crystal, space group, system, theory, result
zirconium vanadium oxide ZrVO4, P2/c, -, r2SCAN+U, energy above the convex hull 5 meV per atom; calculated density 5.48 g/cm^3
barium magnesium fluoride BaMgF4, Cmc21, "F monovacancy, at (0, 0.48, 0.35), Wyckoff 4a", r2SCAN with HSE06 band edges, number of unpaired electrons per defect of charge +1 0.00; number of unpaired electrons per defect of charge 0 1; number of unpaired electrons per defect of charge -1 0.00